Crystal & Space group & Functional & Remark & Result \\
\hline
Lu$_{3}$Cu$_{2}$AgO$_{6}$ & C2/m & HSE06 & - & average distance from Cu to its 2 nearest neighbors 1.847 Å; average distance from Ag to its 2 nearest neighbors 2.014 Å \\
Ba2CuAg3O4 & C2/m & HSE06 & - & average distance from Cu to its 2 nearest neighbors 1.827 Å; average distance from Ag to its 2 nearest neighbors 2.077 Å \\
Sc$_{3}$RbCu$_{2}$O$_{6}$ & C2/m & HSE06 & - & average distance from Cu to its 2 nearest neighbors 1.894 Å; average distance from Rb to its 2 nearest neighbors 2.382 Å \\
Gd3CuAg2O6 & C2/m & PBEsol & - & average distance from Cu to its 2 nearest neighbors 1.830 Å; average distance from Ag to its 2 nearest neighbors 2.008 Å \\
Ba$_{2}$CuAgO$_{3}$ & Cm & r2SCAN & - & average distance from Cu to its 2 nearest neighbors 1.794 Å; average distance from Ag to its 2 nearest neighbors 2.019 Å \\
CuAgBi$_{2}$O$_{4}$ & C2/m & HSE06 & doubtful: two programs disagree under PBEsol & average distance from Cu to its 2 nearest neighbors 1.822 Å \\
CuAgGe$_{2}$N$_{2}$O$_{2}$ & Pm & r2SCAN & - & average distance from Cu to its 2 nearest neighbors 1.864 Å; average distance from Ag to its 2 nearest neighbors 2.171 Å \\